Calculated properties

Formula; Symmetry; Case; expt.; Method; Remark; E_vac − EF [eV]
CaY3Zr2N6(100); C2/m, No. 12; t_film = 21.3 Å; -; DFT (PBEsol); -; 2.8
SrRh2Sn2(100); P4/nmm, No. 129; t_film = 9.0 Å; -; HSE06 hybrid DFT; -; 3.8
SrPtGa3; I4mm; (100) surface, 10.9 Å film; -; r2SCAN+SOC; -; 3.8
Sc5Rh6Ga(001); Immm, No. 71; t_film = 6.7 Å; -; r2SCAN+SOC; -; 4.2
PdNi2Al3(110); P4/mmm, No. 123; t_film = 6.2 Å; -; DFT (PBEsol); -; 4.8
Cu3Ge(10-11); P63/mmc, No. 194; t_film = 12.2 Å; Cu3Ge (ε1, orthorhombic, Pmmn): work function = 4.47 eV (film, epitaxial on c-plane sapphire, average, calibrated against HOPG, KPFM); DFT (PBEsol); -; 4.6
TaRuAu(110); I4mm, No. 107; t_film = 11.7 Å; -; MGGAC; -; 4.9
BaPbI; -; neutral I vacancy in a sheet, 24-atom cell; -; DFT (PBEsol); doubtful; 3.7
Ca2AgN; Cmcm; (001) surface, 9.8 Å film; -; r2SCAN meta-GGA; -; 2.7
TiTaMo3(110); Fmm2, No. 42; t_film = 10.4 Å; -; DFT (PBEsol); -; 3.9
TiTa2Mo(010); Immm, No. 71; t_film = 6.9 Å; -; r2SCAN+SOC; -; 4.8
Hf2CSn(11-20); R3m, No. 160; t_film = 4.9 Å; -; r2SCAN meta-GGA; -; 3.5
TiRuRhZn(110); F-43m, No. 216; t_film = 10.6 Å; -; r2SCAN+SOC; -; 4.6
ZrTiSn(10-10); P-62m, No. 189; t_film = 12.9 Å; -; DFT (PBEsol); -; 3.9
TiRhPtZn; I-4m2; (100) surface, 4.0 Å film; -; r2SCAN+SOC; -; 4.7
LaFe(11-20); R-3m, No. 166; t_film = 5.9 Å; -; DFT (PBEsol); -; 2.9
LaO; -; (110) film, about 10 Å thick, with Er for the outermost La; -; r2SCAN meta-GGA; -; 2.7
In3AsSb2(100); C2/m, No. 12; t_film = 9.1 Å; -; HSE06 hybrid DFT; -; 4.4
ScZr3Ru4(10-10); R-3m, No. 166; t_film = 6.6 Å; -; HSEsol; -; 3.5
RhGa3; P42/mnm; (100) surface, 12.9 Å film; -; r2SCAN meta-GGA; -; 4.6
Y5Pd4In(101); P4/mmm, No. 123; t_film = 10.3 Å; -; DFT (PBEsol); doubtful: the cells may differ in a second way, such as a distortion that only some of them made, so their differences needn't come from the stated change; 3.7
CaIr2GaSi(100); P4/nmm, No. 129; t_film = 6.2 Å; -; r2SCAN+SOC; -; 4.2
Zr2PdAl(110); P4/mmm, No. 123; t_film = 6.4 Å; -; HSE12s; -; 3.9
Mn2Fe3Pd3Ni2; P4mm; (110) surface, 3.8 Å film; -; HSEsol; not the ground state; 4.5
Ti2Ge(101); I4/mcm, No. 140; t_film = 7.8 Å; -; HISS; -; 3.6
Pd6Ge2As(10-10); P-62m, No. 189; t_film = 17.8 Å; -; r2SCAN+rVV10; -; 4.8
YIn6; -; (100)-cut slab, ~10 Å thick; -; r2SCAN meta-GGA; -; 4.0
VRh2Ga(110); P4/mmm, No. 123; t_film = 7.9 Å; -; DFT (PBEsol); -; 4.7
MoAl(100); P4/nmm, No. 129; t_film = 4.8 Å; -; WC; -; 4.1
Pt2AuZn3(110); P4/mmm, No. 123; t_film = 4.0 Å; -; HSE06 hybrid DFT; -; 4.7
Ta2WB2; -; (100)-cut slab, slab thickness of about 12 Å, indexed in the ordered cell, Ta atoms nearest the surface replaced with Ti; -; HSE06 hybrid DFT; -; 4.0
Ta3MnRu2(110); P4/mmm, No. 123; t_film = 4.3 Å; -; r2SCAN+rVV10; -; 4.6